Calculated properties

Task: estimate the r2SCAN on HSE06 geometries result for zinc substituting for tin (Zn(Sn)) in rutile tin dioxide (P42/mnm) (charge +2, spin 2, about C2v symmetry, nucleus: Sn with 6 O at 2.01 to 2.16 Å, 2.16 Å from the atom with the most spin, mean of 2 alike) (remark: a lower, rearranged state exists; the isotropic part lacks core polarization).
Answer: a_iso(¹¹⁹Sn) 41.4 MHz and ¹¹⁹Sn dipolar hyperfine coupling T (A∥ = a_iso + 2T) 1.35 MHz

Task: estimate the HSE06//r2SCAN+rVV10 result for the removal of one surface atom as SiF4(g) on initially bare α-quartz SiO2(0001), closed by siloxane bridges, after adsorbing 2.8 HF per nm² (1.44 nm² cell) (remark: not checked against measurements; a rebuilt layer, which a real surface needn't reach; an upper bound).
Answer: E_rem, lowest value among the sites found, any ligands sourced from the surface 6.22 eV

Task: estimate the result of a mean-field microkinetic model on optB88-vdW//rev-vdW-DF2 (worse than guessing on published processes) for Ru thermal ALD on the Ru(10-15) surface with sequential Ru(DMPD)2, O2 and H2 pulses (doses: 10 Pa for 2 s then 100 Pa for 10 s then 100 Pa for 10 s, with 5 s purges, dmpd: 2,4-dimethylpentadienyl) (remark: this model missed its lab check; every site acts as a step edge in the model; the precursor already loosens a ligand as it lands; the model has no sink for the precursor's carbon, so any that stays limits growth; no growth of Ru; that may be false, as this functional puts deposition too far uphill; not yet steady; a gap in growth may be false, as a full layer can jam in the model).
Answer: net growth per cycle of ruthenium at a deposition temperature of 100 °C 0.0074 atoms/nm²

Task: estimate the PBEsol on HSE06 geometries result for the complex formed by magnesium substituting for silicon and vanadium substituting for silicon in 4H-silicon carbide (4H polytype, charge -2, spin 1/2, on the quasi-cubic site of Si and the quasi-cubic site of Si, about C1 symmetry, nucleus: Si with 4 C at 1.81 to 1.90 Å, 3.1 Å from the atom with the most spin).
Answer: Voronoi spin population of the atom 0.009 electrons

Q: What does rev-vdW-DF2//r2SCAN+rVV10 give for the (10-10) face of GaN, capped with one F per top-layer Ga and one H per top-layer N, after adsorbing 4.1 HF per nm² (0.99 nm² cell) (remark: a rebuilt layer, which a real surface needn't reach)?
A: The vacuum level shift relative to the unmodified surface, referenced to the electrostatic potential deep in the slab is 0.15 eV.

Task: estimate the r2SCAN+rVV10 result for the reaction N(g) → N(surface) on N/Rh(100) with 0.9 N atoms nm⁻² adsorbed on the originally clean surface (1.15 nm² cell) (remark: this method missed its lab check; its electronic state is in doubt).
Answer: mean energy of reaction for building up this coverage from zero -5.50 eV

Q: What does r2SCAN on HSE06 geometries give for Os on Zr's site in monoclinic ZrO2 (P21/c) (charge 0, spin 1, about C1 symmetry, nucleus: O with 3 Zr at 2.07 to 2.15 Å, 2.81 Å from the atom with the most spin)?
A: The ¹⁷O quadrupolar coupling constant CQ is 1.63 MHz and the Voronoi spin population of the atom is 0.030 electrons.

Task: estimate the r2SCAN+rVV10 result for a surface O atom (bonded to Mo of the adsorbate; 3.0 Å above the adsorbate-free surface's top heavy atom) beside reacted MoF6 (split into F5MoO (with O from the slab, on In) and F (on In)) on fluorinated bixbyite In2O3(111), with 3.4 bridging F per nm² (coverage 0.56 per nm²) (remark: other products may be lower).
Answer: O–Mo(ads) bond length 1.66 Å

Task: estimate the hybrid DFT (HSE06) result for an N vacancy near the interface of Si3N4 on Si(001) (0.3 Å into the amorphous Si3N4 from interface 1) (remark: one site in one model; one charge is only metastable; the defect moves or rebonds away from this site; this method missed its lab check).
Answer: (+1/-1) charge transition level above the Si VBM 2.20 eV

Task: estimate the r2SCAN+rVV10 result for the reaction BCl3 → BCl2* + Cl* (dissociative adsorption) on bare monoclinic HfO2(-111) (1.31 nm² cell) (remark: charges from the smooth valence density).
Answer: net charge on the reacting Hf atom from Bader analysis of the transition state 2.65 e, net charge on the reacting O atom from Bader analysis of the transition state -1.50 e, net charge on the reacting B atom from Bader analysis of the transition state 2.13 e and net charge on the reacting Cl atom from Bader analysis of the transition state -0.65 e

Q: What does DFT (r2SCAN) give for an O atom (bonded to 2 In and 1 Ga; 3.66 Å from the defect) at an O vacancy holding one H (charge -1; as H on metal; the missing O was bonded to 2 In and 1 Ga; nearest metals Ga at 1.6 Å, In at 1.6 Å, In at 2.8 Å, Ga at 3.2 Å and Zn at 3.5 Å) in In-Ga-Zn oxide (amorphous, 2:1:2 metal atomic ratio) (remark: such values missed their lab check; a learned potential made the glass; it may ionize in a larger cell; metals trap two of the electrons, and in HSE06 such forms are almost never as stable as charge +1)?
A: The NQCC C_Q for ¹⁷O is 5.36 MHz and the electric field gradient asymmetry parameter is 0.39.

Q: What does PW6B95-D3(BJ)//ωB97X-D3(BJ) give for the vapor-phase conversion of Rh(CH2CHCH2)(CO)2 into Rh(CH2CHCH2)(C2H5)I(CO)2 via CH3CH2I oxidative addition (remark: the same calculation in ωB97M-V missed its lab check on transition metals' reaction enthalpies; the path may end in a higher isomer of the product)?
A: The heat of reaction ΔH at 298 K is -32.0 kJ mol⁻¹.

Task: estimate the DFT (r2SCAN) result for an interstitial Ge in organosilicate glass (SiCOH) with CH2 making up a quarter of the inter-silicon bridges (charge +2, mean over cells' lowest sites) (remark: the glass is a bond-switching model).
Answer: net atomic charge of Ge from Bader analysis 1.43 e and spin moment of the whole cell (N↑ − N↓) 0.0 Bohr magnetons

Task: estimate the RPBE on rescaled r2SCAN geometries result for C at a vacancy trap on the N sublattice of molybdenum mononitride (MoN) (Pnma) (remark: not checked against measurements).
Answer: base-10 logarithm of the number of vacancies per host atom needed to bind half of the carbon atoms at 100 °C -54.5, base-10 logarithm of the number of vacancies per host atom needed to bind half of the carbon atoms at 400 °C -30.1 and base-10 logarithm of the number of vacancies per host atom needed to bind half of the carbon atoms at 800 °C -18.8

Task: estimate the DFT (PBEsol) result for the band of the scissor of NH2 bonded to Si (2 modes per cell) at the reacting site after the step N-H* + Si(nPr)Cl3 → N-Si(nPr)Cl2* + HCl on β-Si3N4(0001) with 6.0 NH2/nm² and 6.0 NH/nm² (1.5 nm² cell) (remark: not checked against measurements; the product may have lower forms; rough, from few k-points).
Answer: IR intensity per cell summed over both in-plane directions 4.4 km/mol

Q: What does PBE0-D3(BJ)/SMD//B3LYP-D4 with no outer waters give for the aqueous conversion of [Te(HO2)(OH)3] (seesaw, singlet, ligand bound by 1 O, protonated at O) to [TeO(HO2)(OH)] (trigonal pyramidal, singlet, ligand bound by 1 O, protonated at O) (balanced by liquid water; ligand, in any protonation state: peroxide) (remark: not checked against measurements)?
A: The standard Gibbs energy change (ΔG°, 25 °C) is 2.8 kJ mol⁻¹.